First-principles data

| formula | space group | method | result |
|---|---|---|---|
| monoclinic C10H10F2N6O6 | No. 14 | r2SCAN+rVV10 | formation energy per atom -0.60 eV/atom |
| tetragonal SrFeSi4O10 | No. 130 | r2SCAN+U | net magnetization 0.21 T |